Calculated properties

[DFT-HSE06] Mg4CdZnO6 (No. 164): calculated band-gap energy = 3.90 eV
[HSEsol] Ga3Al2P3Sb2 (R3m), on the lattice of Ga3Al2P3As2: calculated band-gap energy = 0.55 eV